Simulation summary

## Ga dangling bond (backed by three N) with added NH2 near the interface of Al2SiO5 on GaN(0001), 0.8 Å inside GaN from interface 1, Al<sub>2</sub>SiO<sub>5</sub>/GaN on the (0001) Ga face
HISS results
remark: one site in one model; a lower structure may be missing; the passivant also bonds to other atoms; its depth differs with its charge; the same calculation in HSE06 missed its lab check
energy of the +2/0 transition level relative to the valence-band edge of GaN: 1.16 eV